First-principles data

Calculations on a Cl atom (bonded to Si, and to Ta of the surface; Cl-Si 2.28 Å, Cl-surface Ta 2.62 Å; one of 2 alike) of intact adsorbed Si2Cl6 on bare cubic TaN(100), distorted (coverage 0.65 per nm²) with RPBE ΔSCF on r2SCAN+rVV10 geometries (remark: not checked against measurements; the thin slab distorts; the surface is metastable, as it has a lower form; partly dissociated, with a bond stretched by over 18%; the slab is probably too thin, so it may be 0.4 eV off) yield a BE(Cl 2p3/2) + Φ(adsorbate-free surface) − BE(Cl 2p3/2, Cl bonded to Si in Si2Cl6 gas) of -3.27 eV.
With RPBE ΔSCF on r2SCAN+rVV10 geometries, we obtain for a Cl atom (bonded to Mo, and to Rh of the surface; one of 2 alike) of intact adsorbed MoCl5 on bare Rh(111) surface (coverage 1.01 per nm²) (remark: not checked against measurements; includes a rearrangement of the slab) a BE(Cl 2p3/2) + Φ(adsorbate-free surface) − BE(Cl 2p3/2, Cl bonded to H in HCl gas) of -3.96 eV.
Calculations on a Cl atom (bonded to Zr, and to 3 W of the surface) of intact adsorbed ZrCl4 on bare W(110) surface (coverage 0.88 per nm²) with PBEsol ΔSCF on r2SCAN+rVV10 geometries (remark: not checked against measurements; partly dissociated, with a bond stretched by over 18%) yield a BE(Cl 2p3/2) + Φ(adsorbate-free surface) − BE(Cl 2p3/2, Cl bonded to Zr in ZrCl4 gas) of -1.38 eV.
Calculations on a Cl atom (bonded to Ti of the surface; one of 2 alike) of reacted MoOCl4 (split into Cl2Mo (on Si and Ti), O (on Si and Ti) and 2 × Cl (on Ti)) on bare C54-TiSi2(001) (coverage 0.64 per nm²) with PBEsol ΔSCF on r2SCAN+rVV10 geometries (remark: not checked against measurements; the thin slab distorts; the surface is metastable, as it has a lower form; other products may be lower) yield a BE(Cl 2p3/2) + Φ(adsorbate-free surface) − BE(Cl 2p3/2, Cl bonded to Mo in MoOCl4 gas) of -3.97 eV.
With PBEsol ΔSCF on r2SCAN+rVV10 geometries, we obtain for a Cl atom (in ClF2; bonded to 2 F, and to O of the surface) of reacted ClF3 (split into ClF2 (on O) and F (on Hf)) on surface-fluorinated monoclinic HfO2(001) bearing 7.6 bridging fluorine atoms per square nanometer (coverage 0.95 per nm²) (remark: not checked against measurements; one of several forms of this termination; the surface is metastable, as it has a lower form; other products may be lower; less sure, as electrons probably drifted into a level that the hole pulls down) a Cl 2p3/2 CLS relative to Cl coordinated to 3 F in an isolated ClF3 molecule of -2.66 eV.
Calculations on a Cl atom (in Cl2HSi; bonded to Si; Cl-Si 2.07 Å) of reacted SiHCl3 (split into Cl2HSi (on O) and Cl (on Zn)) on fluorinated ZnO(10-10) surface of wurtzite, 11.9 F per nm² (coverage 0.75 per nm²) with HSE06 ΔSCF on r2SCAN+rVV10 geometries (remark: not checked against measurements; the surface is metastable, as it has a lower form; other products may be lower) yield a Cl 2p3/2 core-electron binding energy shift (ΔCEBE) relative to Cl bound to Si in an isolated SiHCl3 molecule of 0.51 eV.
With r2SCAN ΔSCF on r2SCAN+rVV10 geometries, we obtain for a Cl atom (bonded to 2 La of the surface) of reacted SiHCl3 (split into Cl2HSi (on La and O) and Cl (on La)) on clean hexagonal La2O3(0001) (coverage 0.83 per nm²) (remark: not checked against measurements; other products may be lower; a little less sure, as it converged slowly) a Cl 2p3/2 core-electron binding energy shift (ΔCEBE) relative to Cl bound to Si in an isolated SiHCl3 molecule of -4.22 eV and a final-state contribution to the Cl 2p3/2 core-level shift relative to Cl bonded to Si in gas-phase SiHCl3 of -1.64 eV.
With r2SCAN ΔSCF on r2SCAN+rVV10 geometries, we obtain for a Cl atom (bonded to W, and to 3 Mo of the surface) of intact adsorbed WCl5 on Mo(110)-(2×1)-O (θ = 1/2, 3-fold hollow sites) (coverage 0.89 per nm²) (remark: not checked against measurements; partly dissociated, with a bond stretched by over 18%; at best metastable, as a reacted form is lower) a BE(Cl 2p3/2) + Φ(adsorbate-free surface) − BE(Cl 2p3/2, Cl bonded to H in HCl gas) of -3.19 eV, a Cl 2p3/2 BE shift, initial-state part (adsorbate-free surface WF added, reference: Cl bonded to H in gas-phase HCl) of 1.12 eV and an electronic relaxation part of the work-function-corrected chlorine 2p3/2 XPS shift vs. Cl attached to H in HCl vapour (Φ of the adsorbate-free surface added) of -4.31 eV.
Calculations on a Cl atom (bonded to W, and to Ir of the surface; Cl-W 2.58 Å, Cl-surface Ir 2.40 Å) of intact adsorbed WOCl4 on (2×2)-O_fcc/Ir(111) at θ_O = 0.25 (coverage 0.98 per nm²) with r2SCAN ΔSCF on r2SCAN+rVV10 geometries (remark: not checked against measurements; partly dissociated, with a bond stretched by over 18%; at best metastable, as a reacted form is lower; a bond of the surface opens) yield a BE(Cl 2p3/2) + Φ(adsorbate-free surface) − BE(Cl 2p3/2, Cl bonded to W in WOCl4 gas) of -2.31 eV, a Cl 2p3/2 BE shift, initial-state part (adsorbate-free surface WF added, reference: Cl bonded to W in gas-phase WOCl4) of 0.14 eV and an electronic relaxation part of the work-function-corrected chlorine 2p3/2 XPS shift vs. Cl attached to W in WOCl4 vapour (Φ of the adsorbate-free surface added) of -2.45 eV.
With HSE06 ΔSCF on r2SCAN+rVV10 geometries, we obtain for a Cl atom (bonded to As of the surface) of reacted ClF3 (split into Cl (on As), F (on As) and 2 × F (on Ga)) on bare GaAs(110) (coverage 0.74 per nm²) (remark: not checked against measurements; other products may be lower) a Cl 2p3/2 CLS relative to Cl coordinated to 3 F in an isolated ClF3 molecule of -9.61 eV.
Calculations on a Cl atom (bonded to Si, and to Si of the surface) of intact adsorbed SiMe3Cl on bare β-Si3N4(10-10) (coverage 0.76 per nm²) with PBEsol ΔSCF on r2SCAN+rVV10 geometries (remark: not checked against measurements; at best metastable, as a reacted form is lower) yield a ΔBE(Cl 2p3/2) relative to gas-phase (CH3)3SiCl (Cl bonded to Si) of 1.53 eV.
With HSE06 ΔSCF on r2SCAN+rVV10 geometries, we obtain for a Cl atom (in Cl3Hf; bonded to Hf; one of 3 alike) of reacted HfCl4 (split into Cl3Hf (on F) and Cl (on Al)) on fluorinated α-Al2O3(1-102), with 8.2 terminal F and 8.2 bridging F per nm² (coverage 0.82 per nm²) (remark: not checked against measurements; the surface is metastable, as it has a lower form; other products may be lower) a Cl 2p3/2 core-electron binding energy shift (ΔCEBE) relative to Cl bound to Hf in an isolated HfCl4 molecule of 1.37 eV.
Calculations on a Cl atom (bonded to Si, and to Ti of the surface) of intact adsorbed SiMe3Cl on bare (101) surface of anatase TiO2 (coverage 0.86 per nm²) with r2SCAN ΔSCF on r2SCAN+rVV10 geometries (remark: not checked against measurements; at best metastable, as a reacted form is lower) yield a ΔBE(Cl 2p3/2) relative to gas-phase (CH3)3SiCl (Cl bonded to Si) of -0.15 eV, an initial-state part of the Cl 2p3/2 shift (relative to Cl bonded to Si in gaseous SiMe3Cl) of 1.24 eV and a final-state (screening) part of the Cl 2p3/2 shift (relative to Cl bonded to Si in gaseous SiMe3Cl) of -1.39 eV.
Calculations on a Cl atom (in ClMoO2; bonded to Mo, and to Y of the surface) of reacted MoO2Cl2 (split into ClMoO2 (on O and Y) and Cl (on Y)) on hydroxylated bixbyite Y2O3(111) substrate with 3.1 × 10¹⁴ bridging OH groups/cm² (coverage 0.52 per nm²) with HSE06 ΔSCF on r2SCAN+rVV10 geometries (remark: not checked against measurements; other products may be lower) yield a Cl 2p3/2 core-electron binding energy shift (ΔCEBE) relative to Cl bound to Mo in an isolated MoO2Cl2 molecule of -3.92 eV.
With HSE06 ΔSCF on r2SCAN+rVV10 geometries, we obtain for a Cl atom (bonded to Ge of the surface) of reacted SiH3Cl (split into SiH3 (on Ge) and Cl (on Ge)) on bare Ge(100) slab with p(2×2) dimer buckling (coverage 0.78 per nm²) (remark: not checked against measurements; other products may be lower) a Cl 2p3/2 core-electron binding energy shift (ΔCEBE) relative to Cl bound to Si in an isolated SiH3Cl molecule of -3.19 eV.
With HSE06 ΔSCF on r2SCAN+rVV10 geometries, we obtain for a Cl atom (bonded to Ta, and to Zr of the surface; one of 2 alike) of intact adsorbed TaCl5 on bare monoclinic-phase ZrO2 (-111) substrate (coverage 0.75 per nm²) (remark: not checked against measurements) a Cl 2p3/2 CLS relative to gas-phase TaCl5 (Cl bonded to Ta, averaged over 5 atoms) of -2.09 eV.
Calculations on a Cl atom (in Cl4Si2; bonded to Si; one of 2 alike) of reacted Si2Cl6 (split into Cl4Si2 (on Al and N) and 2 × Cl (on Al)) on bare, unpassivated (10-10) AlN (coverage 1.08 per nm²) with r2SCAN ΔSCF on r2SCAN+rVV10 geometries (remark: not checked against measurements; other products may be lower) yield a Cl 2p3/2 core-electron binding energy shift (ΔCEBE) relative to Cl bound to Si in an isolated Si2Cl6 molecule of -1.44 eV, an initial-state contribution to the Cl 2p3/2 core-level shift relative to Cl bonded to Si in gas-phase Si2Cl6 of -0.28 eV and a final-state contribution to the Cl 2p3/2 core-level shift relative to Cl bonded to Si in gas-phase Si2Cl6 of -1.16 eV.
Calculations on a Cl atom (bonded to 3 F, and to N of the surface) of intact adsorbed ClF3 on Si(100)-(2×1) with every dimer capped by one NH2 and one H, the NH2 groups aligned on one side of the row (coverage 0.85 per nm²) with PBEsol ΔSCF on r2SCAN+rVV10 geometries (remark: not checked against measurements; at best metastable, as a reacted form is lower; less sure, as electrons probably drifted into a level that the hole pulls down) yield a Cl 2p3/2 CLS relative to Cl coordinated to 3 F in an isolated ClF3 molecule of -5.88 eV.
Calculations on a Cl atom (bonded to Hf, and to Ru of the surface; one of 2 alike) of intact adsorbed HfCp2Cl2 on bare Ru(0001) surface (coverage 0.99 per nm²) with PBEsol ΔSCF on r2SCAN+rVV10 geometries (remark: not checked against measurements; partly dissociated, with a bond stretched by over 18%) yield a core-level Cl 2p3/2 binding-energy shift (relative to Cl bonded to Hf in gaseous HfCp2Cl2, after adding the adsorbate-free surface's work function) of -0.27 eV.
With RPBE ΔSCF on r2SCAN+rVV10 geometries, we obtain for a Cl atom (bonded to 3 Ti of the surface) of the adsorbed product of the step WCl5 → WCl4* + Cl* on bare Ti(0001) surface (coverage 0.84 per nm²) (remark: not checked against measurements; the product may have lower forms) a BE(Cl 2p3/2) + Φ(adsorbate-free surface) − BE(Cl 2p3/2, Cl bonded to H in HCl gas) of -3.42 eV.
Calculations on a Cl atom (bonded to Al; one of 3 alike) of intact adsorbed AlCl3 on amorphous SiO2 with 4.1 F per nm² (coverage 0.69 per nm²) with r2SCAN ΔSCF on r2SCAN+rVV10 geometries (remark: not checked against measurements; one small patch, and a learned potential made the glass; the surface is metastable, as it has a lower form) yield a Cl 2p3/2 core-electron binding energy shift (ΔCEBE) relative to Cl bound to Al in an isolated AlCl3 molecule of -1.66 eV, an initial-state contribution to the Cl 2p3/2 core-level shift relative to Cl bonded to Al in gas-phase AlCl3 of -0.94 eV and a final-state contribution to the Cl 2p3/2 core-level shift relative to Cl bonded to Al in gas-phase AlCl3 of -0.72 eV.